DFT results

an O vacancy with added N near the interface of nitrided SiO2 on the polar faces of 4H-SiC, 0.9 Å into the amorphous SiO2 from interface 1, the Si face, (0001), of 4H-SiC against nitrided SiO2 by DFT-HSE06 (remark: one site in one model; this method missed its lab check) => 0/-1 trap level above the valence band edge of 4H-SiC 1.35 eV
interstitial O near the interface of Al2O3 on 4H-SiC(0001), 0.4 Å into the amorphous Al2O3 from interface 2, the C face, (000-1), of 4H-SiC against Al2O3, bonded to 1 C + 2 Si at charge +2, bonded to 1 Al + 1 C at charge -2 by HISS (remark: one site in one model; its depth differs with its charge; the same calculation in HSE06 missed its lab check) => +2/0 trap level above the valence band edge of 4H-SiC 0.39 eV